TASK predicts that a C vacancy close to the SiO₂/4H-SiC interface, SiO₂ covering both polar faces of the 4H-SiC (C-terminated (000-1) 4H-SiC/SiO₂ interface 2, site 3.1 Å from it on the 4H-SiC side, bonded to 4 Si) (remark: one site in one model; the carrier is trapped on other atoms nearby; the same calculation in HSE06 missed its lab check) has a transition level above valence band of 4H-SiC (+1/0) of 0.70 eV and a transition level above valence band of 4H-SiC (0/-1) of 2.39 eV.